{"compound": "Br3 Co1 K1", "space_group": "#194", "system": "FM", "method": "PBEsol", "E_f [eV/atom]": -0.98}